Calculated properties

With HSE06, we obtain for an O vacancy near the interface of nitrided SiO2 on 4H-SiC(11-20) (within a-SiO2, 2.0 Å beyond interface 1, first shell of 2 Si) (remark: one site in one model; this method missed its lab check) an isotropic Si-29 hyperfine coupling of the atom with the most spin (charge state +1) of -1169.9 MHz.
Calculations on the reaction SiHCl3* → SiHCl2* + Cl* on Si-terminated NbSi2(10-12) precovered with 7.8 CH3 per nm² (A = 1.53 nm²) with RPBE//rev-vdW-DF2 (remark: the surface itself rearranges; the barrier may be too high, as the path starts above the reactants' lowest state; the layer rearranges into a higher form than its reference, and a lower one may exist; may include a further rebuilding of the surface; the barrier may be too low, as DFT didn't follow the whole path; the reactant is unbound in this method, so this means little) yield an activation barrier from the adsorbed reactant of 2.95 eV.
Calculations on a Ga atom (bonded to 4 O; 3.52 Å from the defect) at interstitial H (charge -1; as a hydroxyl; nearest metals Ga at 2.5 Å, In at 2.7 Å, Ga at 3.1 Å, In at 3.2 Å and Ga at 3.2 Å) in amorphous In-Ga oxide (In:Ga = 1:2) with r²SCAN (remark: such values missed their lab check; a learned potential made the glass; the structure isn't a minimum in HSE06; metals trap two of the electrons, and in HSE06 such forms are almost never as stable as charge +1; includes a lasting rearrangement of the glass) yield a quadrupole coupling C_Q of ⁷¹Ga of 21.2 MHz and a field-gradient asymmetry η of 0.56.
With DD-RSH-CAM, we obtain for a Fe atom occupying a Ti lattice site in rutile TiO2 (space group P42/mnm) a distance from the Fe atom to its nearest neighbour, O (charge +3) of 1.83 Å, a displacement of the Fe atom from the lattice site (charge +3) of 0.46 Å, a distance from the Fe atom to its nearest neighbour, O (charge +2) of 1.90 Å, a displacement of the Fe atom from the lattice site (charge +2) of 0.19 Å, a distance from the Fe atom to its nearest neighbour, O (charge -1) of 2.00 Å and a displacement of the Fe atom from the lattice site (charge -1) of 0.00 Å.
With transition-state theory on RPBE//r2SCAN+rVV10, we obtain for the reaction O-H* + Ni(dmap)2 → O-Ni(dmap)* + Hdmap (first ligand exchange; dmap = 1-dimethylamino-2-propoxo) on α-cristobalite SiO2(101) with single silanols (one OH per surface Si) at 4.9 per nm² (surface supercell of 1.63 nm²) (remark: r2SCAN+rVV10 missed its lab check on barriers; a lower path may exist; a spin crossing wasn't calculated) a log10 of the rate constant of crossing the barrier in s⁻¹ (from the adsorbed state, 100 °C) of 3.1, a log10 of the rate constant of crossing the barrier in s⁻¹ (from the adsorbed state, 200 °C) of 5.2, a log10 of the rate constant of crossing the barrier in s⁻¹ (from the adsorbed state, 300 °C) of 6.6 and a log10 of the rate constant of crossing the barrier in s⁻¹ (from the adsorbed state, 400 °C) of 7.5.
With HSE06 ΔSCF on r2SCAN+rVV10 geometries, we obtain for a C atom (bonded to 3 C) of intact adsorbed Pt(MeCp)Me3 on clean β-Si3N4(0001) slab (surface coverage 0.67 nm⁻²) (remark: its lab check passed, but had no case like this; the surface is metastable, as it has a lower form; partly dissociated, with a bond stretched by over 18%; at best metastable, as a reacted form is lower) a core-level C 1s binding energy (from the vacuum level of the adsorbate-free surface, calibrated to one measured line) of 290.71 eV.
Calculations on a Mg atom occupying an Al lattice site neighboring a Si atom occupying an Al lattice site in θ-Al2O3 (space group C2/m) (charge -1, spin 1/2, on the Al site with 4 O at a mean 1.77 Å and the Al site with 6 O at a mean 1.93 Å, about C1 symmetry, nucleus: O with 1 Si at 1.71 Å and 2 Al at 1.87 to 1.90 Å, 1.71 Å from the atom with the most spin) with DD-PBE0 on HSE06 geometries (remark: this charge is never the stable one) yield an isotropic ¹⁷O hyperfine coupling a of -119 MHz, an axial ¹⁷O hyperfine coupling b (A∥ = a + 2b) of -9.83 MHz, a quadrupole coupling eQVzz/h of ¹⁷O of 3.65 MHz and a net spin on the atom (in its Voronoi cell) of 0.078 electrons.
With r²SCAN, we obtain for Mg at the Ru(0001)/TiN(111) coincidence interface with N-terminated TiN (most stable site, solute coverage 1 atom per 1.01 nm², 16:13 coincidence cell, 13.9° rotation, TiN strained 0.3% and 0.3%) (remark: an idealized interface, with no sites tried inside the TiN) a shortest Mg-N distance from the solute of 2.14 Å, a shortest Mg-Ru distance from the solute of 2.72 Å, a shortest Mg-Ti distance from the solute of 2.93 Å, a Bader charge of the Mg solute of 1.66 e and a Voronoi volume of the Mg solute of 12.9 Å³.
With r²SCAN, we obtain for Pt at an interstitial site in cubic TiSrO3 (space group Pm-3m) (remark: the spin is unsure; a lower state may be missing) a unpaired electrons (charge +4) of 2, a unpaired electrons (charge +3) of 1, a unpaired electrons (charge +2) of 0.0, a unpaired electrons (charge +1) of 1, a local moment on the Pt atom (charge +4, in its PAW sphere) of 0.44 μB and a local moment on the Pt atom (charge +3, in its PAW sphere) of 0.30 μB.
With r²SCAN, we obtain for Mo substituting for Cu at the (211) twin boundary in θ-CuAl2 (substituting on the most open Cu site, one solute atom per 0.74 nm²) (remark: not checked against measurements) a segregation energy from a substitutional site in bulk CuAl2 (negative if bound) of -0.79 eV.
With r2SCAN ΔSCF on r2SCAN+rVV10 geometries, we obtain for an O atom (bonded to C, and to Zr of the surface; O-C 1.19 Å, O-surface Zr 2.37 Å) of intact adsorbed CoCp(CO)2 on clean m-ZrO2(-111) (surface coverage 0.75 nm⁻²) (remark: not checked against measurements) an initial-state part of the O 1s shift (relative to O bonded to C in gaseous CoCp(CO)2) of 0.42 eV.
Calculations on the aqueous-phase reaction between H2O2 and SiH3(OH) forming H2O and SiH2(OH)2 (1 molar in pure water, molecules treated as undissociated, explicit solvent omitted) with r2SCAN-D4/SMD//B3LYP-D4 (remark: checked against only a few measurements) yield a Gibbs energy of reaction at 25 °C of -438.2 kJ/mol.
With PBEsol on HSE06 geometries, we obtain for a F atom occupying an O lattice site neighboring a Si atom occupying a Hf lattice site in ferroelectric orthorhombic HfO2 (charge 0, spin 1/2, on the O site with 3 Hf at a mean 2.10 Å, about C1 symmetry, nucleus: O with 1 Si at 1.72 Å and 3 Hf at 2.27 to 2.33 Å, 1.72 Å from the atom with the most spin) (remark: this charge is never the stable one; the electron may be partly the host's own) an isotropic ¹⁷O hyperfine coupling a of -59.2 MHz, an axial ¹⁷O hyperfine coupling b (A∥ = a + 2b) of -7.49 MHz, a quadrupole coupling eQVzz/h of ¹⁷O of -2.76 MHz and a net spin on the atom (in its Voronoi cell) of 0.053 electrons.
Calculations on a Ca atom occupying a Ga lattice site neighboring a P atom occupying a N lattice site in GaN (μ_tot(q = +1) = 0 μB, μ_tot(q = 0) = 1 μB, q = 0 in a metastable atomic configuration) with HSE06 (remark: a lower electronic state was found; the carrier changes its orbital on the way; one vibration describes it poorly; such barriers missed their lab check, and real ones can be far lower) yield a Marcus capture barrier (electron capture at charge +1) of 0.00 eV, a classical capture barrier from the configuration-coordinate curves (hole capture at charge 0) of 0.21 eV and a Marcus capture barrier (hole capture at charge 0) of 0.06 eV.
Calculations on the ligand transfer F* + HI → I* + HF, which hands I to a top Sc atom (originally bonded to 5 F) on fivefold-coordinated site on ScF3(100) (cell area 1.62 nm²) with r2SCAN+rVV10 (remark: this method missed its lab check on barriers; a barrierless path may exist; a higher saddle may lie on the way; a more strongly bound state lies off this path; the saddle covers only a later part of the step; the saddle may be that of another motion) yield an overall barrier (largest rise from any state to a later one, desorption included) of 0.89 eV.
Calculations on a surface Ti atom (bonded to 5 N, and to F of the adsorbate; level with the adsorbate-free surface's top heavy atom; one of 4 alike) beside the adsorbed product of the step WF6 → WF5* + F* on bare TiN(100) (coverage 0.86 per nm²) with RPBE ΔSCF on r2SCAN+rVV10 geometries (remark: its lab check passed, but had no case like this; the program warned about the relaxation's electronic state; the product may have lower forms) yield a core-level Ti 2p3/2 binding-energy shift (relative to the substrate's own line) of 0.06 eV.
Calculations on an In atom (bonded to 6 O; 3.81 Å from the defect) at an O vacancy holding one H (charge +1; as H on metal; the missing O was bonded to 4 In; nearest metals In at 2.0 Å, In at 2.4 Å, In at 2.5 Å, In at 2.6 Å and In at 3.4 Å) in amorphous In2O3 with LAK on r2SCAN geometries (remark: such values missed their lab check, which had only other elements; a learned potential made the glass) yield a quadrupole coupling C_Q of ¹¹⁵In of 167 MHz.
With r2SCAN on HSE06 geometries, we obtain for Cr on La's site in hexagonal La2O3 (space group P-3m1) (charge +1, spin 1, about C3v symmetry, nucleus: Cr with 4 O at 1.77 to 1.82 Å, part of the defect and with the most spin) (remark: transition-metal guests' couplings missed their lab check; the orbital term is left out, and may be large; in a test radical the isotropic part was over 25% off the all-electron value) an axial ⁵³Cr hyperfine coupling b (A∥ = a + 2b) of -10.8 MHz.
With r²SCAN, we obtain for Cu substituting for Al at the Σ7 (321)[-111] symmetric tilt grain boundary in CsCl-type RuAl (one solute atom per 1.00 nm²) (remark: not checked against measurements) a segregation energy from a substitutional site in bulk RuAl (negative if bound) (most stable site) of -0.42 eV.
With r2SCAN+rVV10//rev-vdW-DF2, we obtain for the reaction Si2H6* → SiH3SiH2* + H* on Ir(211) precovered with 1.6 hfac per nm² (1.82 nm² cell, hfac: hexafluoroacetylacetonate) (remark: the same calculation in rev-vdW-DF2 missed its lab check on clean surfaces' barriers; it may split as it lands) an activation barrier from the adsorbed reactant of 0.04 eV.
Calculations on WOCl4 on the Si-terminated tetragonal WSi2(112) surface at an initial H coverage of 7.2 atoms/nm² (A = 1.24 nm²) with rev-vdW-DF2 (remark: this method missed its lab check on clean surfaces; the layer rearranges into a higher form than its reference, and a lower one may exist) yield an adsorption energy (negative if bound) of -1.62 eV.
With r²SCAN, we obtain for a Ca atom occupying a Ga lattice site neighboring a Ga vacancy in β-Ga2O3 (space group C2/m) (on Ga bonded to 4 O at 1.84 Å on average and Ga bonded to 6 O at 2.00 Å on average, magnetization 1 μB per cell at charge +1 and 2 μB per cell at charge 0) (remark: the same atoms are lower as another defect; the spin is unsure; may be a broken-symmetry spin state; such values missed their lab check) an effective phonon energy (charge +1, along the +1/0 configuration coordinate) of 28 meV, a relaxation energy (charge 0, from the geometry of charge +1) of 0.93 eV, a Huang Rhys factor (charge 0, from the geometry of charge +1) of 25 and an effective phonon energy (charge 0, along the +1/0 configuration coordinate) of 30 meV.
Calculations on P on Si's site next to interstitial C in 4H-SiC (space group P63mc) (in its lowest form at each charge) with DD-r2SCAN (remark: the spin is unsure; not checked against measurements) yield a relaxation volume (charge +1, Fermi level at the valence band top) of 10.6 Å³, a relaxation volume (charge +1, Fermi level at the conduction band bottom) of 11.1 Å³, a slope of the formation energy with tensile biaxial strain in the (001) plane (charge +1, Fermi level at the valence band top) of -288 meV/%, a slope of the formation energy with tensile strain under uniaxial stress along [100] (charge +1, Fermi level at the valence band top, minimum over orientations) of -159 meV/% and a slope of the formation energy with tensile strain under uniaxial stress along [100] (charge +1, Fermi level at the valence band top, maximum over orientations) of -26 meV/%.
Calculations on an ordered monolayer of the aminosilane C8H21NSi (O-H* + R-SiMe2(NMe2) → O-SiMe2R* + HNMe2, R = butyl) on Si(111), with one OH on each top Si atom (coverage 3.13 molecules nm⁻², 2 per surface cell) with rev-vdW-DF2 (remark: this kind of calculation missed its lab check) yield a monolayer thickness (from the uncoated surface's top atom to the molecules', not counting H) of 6.5 Å.